[DFT-r2SCAN] amorphous InGaZnO4 of low density (5.24 g/cm³), O atom (bonded to 1 In, 2 Ga and 1 Zn; to 1 In and 2 Ga without the defect; 2.95 Å from the defect) at an O vacancy holding one H (charge -1; as H on metal; the missing O was bonded to 2 In and 1 Zn; nearest metals In at 1.6 Å, In at 1.8 Å, Zn at 2.2 Å, Zn at 2.6 Å and In at 3.4 Å) (remark: not checked against measurements; a learned potential made the glass; metals trap two of the electrons, and in HSE06 such forms are almost never as stable as charge +1; without the cell's charged background, about 0.2 eV higher per unit of positive charge; with the core hole its sign may differ): O 1s binding energy shift without final-state effects, relative to the O average in the defect-free film = 0.49 eV, initial-state chemical shift of the O 1s XPS binding energy from the same atom's defect-free value = 0.52 eV